First-principles data

## Li<sub>2</sub>Pt<sub>2</sub>ZnGe<sub>2</sub> (Pmm2), wavelength: 633, thickness: 10
PBEsol, for the best-conducting or the mean polarisation results
remark: above a zero of ε1 at 2.67 eV that is too damped to count
lowest plasmon energy for the most conductive or the average polarisation: 14.72 eV